According to r2SCAN, RbIrAs (space group P4/nmm) has a total magnetic moment per atom of 0.00 Bohr magnetons per atom.
At the r2SCAN level, ordered CdI<sub>0.5</sub>Br<sub>0.5</sub> (space group P3m1, #156) shows a total magnetic moment per atom of 0.00 Bohr magnetons per atom.
At the r2SCAN+rVV10 level, gallium germanium telluride (space group R-3m, #166) shows a total magnetic moment per atom of 0.00 Bohr magnetons per atom.
At the r2SCAN level, SrOsO<sub>3</sub> (space group Pm-3m, #221) shows a total magnetic moment per atom of 0.00 Bohr magnetons per atom.
At the r2SCAN+rVV10 level, Zn(OH)2 (space group P-3m1) shows a total magnetic moment per atom of 0.00 Bohr magnetons per atom.
At the r2SCAN+rVV10 level, Lu<sub>3</sub>In<sub>3</sub>SnTe<sub>7</sub> (space group R3, #146) shows a total magnetic moment per atom of 0.00 Bohr magnetons per atom.
According to r2SCAN, Sr2YSbO6 (space group P21/c) has a total magnetic moment per atom of 0.00 Bohr magnetons per atom.
At the r2SCAN+rVV10 level, tin(II) iodide (space group Pnma, #62) shows a total magnetic moment per atom of 0.00 Bohr magnetons per atom.
At the r2SCAN level, Dy2Ti2O7 (space group Fd-3m) (remark: 4f moments left out) shows a total magnetic moment per atom of 0.00 Bohr magnetons per atom.
At the r2SCAN level, SrCdO2 (space group P63mc, No. 186) shows a total magnetic moment per atom of 0.00 Bohr magnetons per atom.
At the r2SCAN+rVV10 level, Cs<sub>5</sub>Au<sub>2</sub>Cl<sub>3</sub> (space group P2/m, #10) shows a total magnetic moment per atom of 0.00 Bohr magnetons per atom.
According to BEEF-vdW, BaAgP (space group P63/mmc) has a total magnetic moment per atom of 0.00 Bohr magnetons per atom.
At the r2SCAN level, Ti2TcSi6 (space group I4/mmm) shows a total magnetic moment per atom of 0.00 Bohr magnetons per atom.
According to r2SCAN+rVV10, arsenic trioxide (space group I-43m, #217) has a total magnetic moment per atom of 0.00 Bohr magnetons per atom.
According to r2SCAN+rVV10, GaGeS<sub>3</sub> (space group R-3, #148) has a total magnetic moment per atom of 0.00 Bohr magnetons per atom.
According to r2SCAN, Mo<sub>3</sub>SiP<sub>2</sub> (space group P-62m, #189) has a total magnetic moment per atom of 0.00 Bohr magnetons per atom.